- RbYbS2 (space group R-3m), (10-11) surface, ending in half a plane of Rb over S: r2SCAN+rVV10 outward displacement of the outermost Rb atoms relative to the slab centre 0.23 Å
- (010) Sm(NH2SO3)3·H2O surface (space group P-1, #2), outermost layer H, subsurface N: r2SCAN+rVV10 outward displacement of the outermost H atoms relative to the slab centre -0.03 Å
- (0001) hcp Os surface, outermost layer Os, subsurface Os: r²SCAN outward displacement of the outermost Os atoms relative to the slab centre -0.07 Å
- Mg6In5Sn (space group Immm), (123) surface, ending in Mg6In5Sn over Mg6In5Sn: r²SCAN outward displacement of the outermost In atoms relative to the slab centre 0.05 Å, outward displacement of the outermost Mg atoms relative to the slab centre -0.01 Å, outward displacement of the outermost Sn atoms relative to the slab centre 0.01 Å
- (001) FeCaF5 surface (space group P21/c, #14), outermost layer a half layer of F, subsurface F, Fe, F, F, F, 2 Ca, F, F, F, Fe, F, 2 F and F: r2SCAN+U outward displacement of the outermost F atoms relative to the slab centre -0.09 Å
- (100) C6H12N2NiO6 surface (space group P21, #4), outermost layer H (out of CH2), subsurface a half layer of H, OH (out of COH), C (out of COH), a half layer of H, CH (out of CH2), C, H and N: r2SCAN+U+rVV10 outward displacement of the outermost H atoms relative to the slab centre -0.03 Å
- (210) ordered Cd0.25Zn0.75Te surface (space group P-43m, #215), outermost layer a half layer of CdZn, subsurface Te: r2SCAN+rVV10 outward displacement of the outermost Cd atoms relative to the slab centre -0.94 Å, outward displacement of the outermost Zn atoms relative to the slab centre -1.08 Å
- (10-10) AlAgO2 surface (space group P63/mmc, #194), outermost layer AgO2, subsurface 2 Al: r²SCAN outward displacement of the outermost Ag atoms relative to the slab centre 0.13 Å, outward displacement of the outermost O atoms relative to the slab centre -0.05 Å
- (100) L10 IrMn surface (space group P4/mmm, #123), outermost layer a half layer of Mn, subsurface Ir: r²SCAN outward displacement of the outermost Mn atoms relative to the slab centre -0.14 Å
- (100) Ag3SbSe2S2 surface (space group C2, #5), outermost layer Ag, subsurface Se: r2SCAN+rVV10 outward displacement of the outermost Ag atoms relative to the slab centre -0.88 Å
- (0001) rhombohedral BiBaO3 surface (space group R-3, #148), outermost layer a half layer of Bi, subsurface BaO3: r²SCAN outward displacement of the outermost Bi atoms relative to the slab centre -0.19 Å
- (11-20) AlCdSbS surface (space group R3m, #160), outermost layer AlCdSbS, subsurface AlCdSbS: r2SCAN+rVV10 outward displacement of the outermost Cd atoms relative to the slab centre -0.61 Å, outward displacement of the outermost S atoms relative to the slab centre -0.13 Å, outward displacement of the outermost Al atoms relative to the slab centre -0.48 Å, outward displacement of the outermost Sb atoms relative to the slab centre 0.43 Å